Calculated properties

According to r²SCAN+rVV10, the strontium telluride Sr4Te3 (R-3m, no. 166) has a heat of formation of -1.69 eV atom⁻¹.

According to r2SCAN, the strontium niobium oxide SrNb8O14 (Pbam, no. 55) has a heat of formation of -2.77 eV atom⁻¹.

At the r2SCAN level, Co4AsP3 (P21/m, no. 11) shows a heat of formation of -0.42 eV atom⁻¹.

According to HSE06, the copper vanadium oxide Cu3VO4 (C2/c, no. 15) has a heat of formation of -1.29 eV atom⁻¹.

According to r2SCAN, W3Al intermetallic (P4/nmm, no. 129) has a heat of formation of -0.04 eV atom⁻¹.

At the r²SCANh level, Ag12Hg6Ge5RuS24 (P1, no. 1) shows a heat of formation of -0.30 eV atom⁻¹.

According to r2SCAN, Ta2Al4C5 (R-3m) has a heat of formation of -0.35 eV atom⁻¹.

According to r2SCAN, NiAu2In6 intermetallic (P-3m1, no. 164) has a heat of formation of -0.27 eV atom⁻¹.

According to r2SCAN, Dy3NiPd intermetallic (C2/m, no. 12) has a heat of formation of -0.57 eV atom⁻¹.

According to SCAN, the silver rhodium oxide Ag2Rh2O7 (Fd-3m, no. 227) has a heat of formation of -0.56 eV atom⁻¹.

According to r2SCAN, Ta3W2Ni4 intermetallic (P4/mmm, no. 123) has a heat of formation of -0.24 eV atom⁻¹.

At the r²SCAN+rVV10 level, the lead titanium oxide PbTiO4 (Cmm2, no. 35) shows a heat of formation of -2.15 eV atom⁻¹.

At the r2SCAN level, BeSi2As2 (I-4m2, no. 119) shows a heat of formation of -0.22 eV atom⁻¹.

According to r2SCAN, BaSrHf2O6 (Fm-3m) has a heat of formation of -3.63 eV atom⁻¹.

At the r²SCAN+rVV10 level, Cs4Cu21Au15 intermetallic (P-3m1, no. 164) shows a heat of formation of 0.00 eV atom⁻¹.

According to r²SCAN+U, the magnesium nickel oxide MgNi2O4 (I41/amd, no. 141) has a heat of formation of -1.56 eV atom⁻¹.